DFT results

crystal  space group  case  functional  net spin moment [μB/atom]
MgMnPd6  I4mm  (100) surface, 9.7 Å film  v2-sregTM  0.62